Computed values

crystal & theory & remark & reaction energy for separately adsorbed reactants and products [eV] \\
\hline
the reaction CH3NC(CH3)NC* → CH3CNCH3* + CN* on Al/Ni-terminated NiAl(110) & r²SCAN+rVV10//rev-vdW-DF2 & not checked against measurements & -0.23 \\
elementary step CH$_{3}$N(CH$_{2}$)CH$_{2}$CN(CH$_{3}$)CH$_{3}$* + * → CH$_{3}$N(CH)CH$_{2}$CN(CH$_{3}$)CH$_{3}$* + H* on Co(0001) & rev-vdW-DF2 & not checked against measurements & -0.18 \\
Ti(CH$_{3}$)Cl dissociation into TiCl and CH$_{3}$ on the Al-terminated (110) surface of γ-TiAl & optB88-vdW//rev-vdW-DF2 & this method puts whole depositions too far uphill & 0.68 \\
elementary step CH$_{3}$N(CH$_{3}$)CHO* + * → CH$_{3}$N(CH$_{3}$)CO* + H* on Cu(111) & optB88-vdW//rev-vdW-DF2 & not checked against measurements & 0.48 \\